At the PET-OMat-S (machine-learned potential) level, Hf1 Mo1 Rh1 Zr1 (space group P4mm) shows a c44 of 42.11 GPa, a polycrystalline Poisson's ratio ν (Hill average) of 0.358, a speed of sound (longitudinal, polycrystalline) of 4.581 km s⁻¹, a transverse acoustic velocity v_T in polycrystalline form of 2.154 km s⁻¹ and a Debye temperature from elastic constants of 275.4 K.
At the DFT-PBEsol level, ordered ZrIn0.5Al0.5 (space group P4/mmm) (+1% biaxial strain in the (100) plane, other dimensions held) shows a lowest q = 0 optical phonon frequency ν_opt (minus sign if imaginary) of 97.79 cm⁻¹.
At the GFN1-xTB (tight binding) level, SnSi2 (space group I-4m2) (+1% biaxial strain in the (001) plane) shows a mean atomic volume of 25 Å3/atom.
According to DFT-r2SCAN, Bi1 Nb1 Si1 (space group P4/nmm) has an electronic DOS in a window of about ±0.2 eV centered on the Fermi energy of 0.267 states/eV per atom.
At the DFT-HSE06 level, Mo1 O6 Ra2 Y1 (space group Fm-3m) (+1.5% biaxial strain in the (001) plane) shows a theoretical electronic band gap of 0.0 eV.
At the DFT-PBEsol level, CrB-type niobium monoboride (-0.8% biaxial strain in the (001) plane) shows a theoretical electronic band gap of 0.0 eV. Measurements on unstrained NbB (B_f, Cmcm) find a band gap of 0 eV (a metal, no gap).
According to DFT-r2SCAN, ordered Cd0.6Zn0.4Te (space group R3m) (+1.5% uniaxial strain along [11-20]) (remark: without LO-TO splitting) has a highest Γ-point phonon frequency of 185 cm⁻¹.
According to DFT-HSE06, KSeO2F (potassium fluoroselenite) (space group P21/m) (+1.6% uniaxial strain along [100]) has an a-axis length of 4.608 Å, a b-axis length of 6.082 Å, a c lattice constant of 7.370 Å, a crystallographic density D_x of 2.871 g cm⁻³, an average nearest-neighbour interatomic distance of 1.928 Å and a min. Se–1NN distance of 1.633 Å.
According to DFT-r2SCAN, ordered TiPtSn0.75Si0.25 (space group Pmm2) has a heat of formation of -1.0 eV atom⁻¹.
According to HSEsol, Ga2 In3 Rh1 (space group Immm) has a lowest q = 0 optical phonon frequency ν_opt (minus sign if imaginary) of 32.65 cm⁻¹.
At the DFT-r2SCAN level, Co2PtPdSi2 (space group P4mm) shows a heat of formation of -0.5 eV atom⁻¹.
According to HSEsol, CuGaTe2 (copper gallium ditelluride) (space group Cm) has a theoretical electronic band gap of 0.0 eV. In the lab, CuGaTe2 (chalcopyrite, I-42d) shows a band gap of 1.18 eV.
At the DFT-r2SCAN level, ordered Ga0.8Al0.2P0.6Sb0.4 (space group R3m) (on the lattice of Ga4AlAs3Sb2) (remark: without LO-TO splitting) shows a highest Γ-point phonon frequency of 411 cm⁻¹.
At the DFT-r2SCAN level, HfTiZnGa (space group I-4m2) shows an electronic DOS in a window of about ±0.2 eV centered on the Fermi energy of 0.734 states/eV per atom, an average Fermi velocity of 3.486 10⁵ m/s, an intraband plasma frequency ω_p (isotropic average) of 3.771 eV, an ab-plane unscreened plasma frequency of 4.211 eV, a c-axis unscreened plasma energy of 2.685 eV and a ρ_0λ averaged over transport directions of 13.13 10⁻¹⁶ Ω m².
According to rVV10, C2 Cr1 Mo1 Nb1 V1 (space group P4mm) (remark: doubtful: it includes the strain energy of another functional's geometry) has a formation energy referenced to the P4mm phases of NbMoCr2C2 and NbMoV2C2 of -24.80 meV atom⁻¹.
At the DFT-r2SCAN level, Ge4AsP3 (space group I4mm) (at 9 GPa) shows an electronic DOS in a window of about ±0.2 eV centered on the Fermi energy of 0.178 states/eV per atom.